Computed values

Li2FeMn3O8 [R3m, rhombohedral] was studied in MACE-MPA-0 (machine-learned potential), where its volume per atom equals 10.5 Å3/atom. YZn3PAs2 [P-6m2, hexagonal] was studied in LDA, where its volume per atom equals 24.5 Å3/atom. Within PET-OMAD-S+D3(BJ) (machine-learned potential), ordered In0.25Ga0.75Te0.25Se0.75 [P3m1, trigonal] ((0001) biaxial strain, ε = -0.8%) is found to have a volume per atom of 25.0 Å3/atom. stannite CZGS (under 4 GPa pressure) was studied in PBEsol, where its volume per atom equals 17.4 Å3/atom.